DFT results

According to ωB97M-V/SMD//B3LYP-D4, F⁻-induced Ge–O bond scission of Ge(OH)3-OH in water (3 further explicit waters, etchant at 1 mol/L, associative path) (remark: this method missed its lab check) has an electronic energy of the pre-reaction complex with respect to the separated reactants of -62.1 kJ/mol, an electronic energy of the first saddle point (Ge–F bond formation) measured from the separated reactants of -50.7 kJ/mol, an Eel(INT1, adduct) − Eel(separated reactants) of -70.8 kJ/mol, an electronic energy of the transition state involving 2 hydrogen transfers (TS2) referenced to the infinitely separated reactants of -4.2 kJ/mol, an electronic energy of the second intermediate (adduct) relative to the isolated reactants of -10.7 kJ/mol and an E_elec of the Ge–O cleavage/H-transfer transition state TS3 relative to the sum of the isolated reactant energies of 3.7 kJ/mol.

At the HISS level, a substitutional beryllium impurity at the carbon site (Be_C) in 4H-carborundum (P6_3mc) (on the quasi-cubic site of C, net spin 0 μB at charge +4 and 1 μB at charge +3) (remark: it has rearranged away from the named sites; an unsure charge correction; such values missed their lab check) shows a reorganisation energy λ for q = +4, starting at the q = +3 equilibrium geometry of 0.55 eV, a Huang–Rhys factor in charge state +4, starting from the geometry of charge state +3 of 11, an effective phonon energy ħΩ in charge state +4, along the +4/+3 configuration coordinate of 46 meV, a reorganisation energy λ for q = +3, starting at the q = +4 equilibrium geometry of 0.54 eV, a Huang–Rhys factor in charge state +3, starting from the geometry of charge state +4 of 10 and an effective phonon energy ħΩ in charge state +3, along the +4/+3 configuration coordinate of 48 meV.

At the r2SCAN + Landauer transport level, Si substituting for Sc at the Σ5 (210)[001] symmetric tilt grain boundary in L12 Al3Sc (2.68 solute atoms per nm²) (remark: this method missed its lab check on pure metals' clean boundaries; may not be converged) shows an excess specific resistance relative to the clean boundary of 0.42 fΩ m², a specific resistance (resistance × area) of 1.95 fΩ m², an electron reflection coefficient R (mean) of 53.0 % and an area-normalised Landauer conductance, G/A of 0.2711 ×10¹⁵ S/m².

According to RPBE//r2SCAN+rVV10, the reaction Hf(NMe2)4 → C8H23HfN4* + H* (by C-H scission; Hf(NMe2)4 = tetrakis(dimethylamido)hafnium) on bare WC(0001), ending in W (0.88 nm² cell) (remark: r2SCAN+rVV10 missed its lab check on barriers; crowded by its periodic images) has an activation energy Ea referenced to the adsorbed state of 0.67 eV and a transition-state level, with the zero of energy at the separated reactants of 0.45 eV.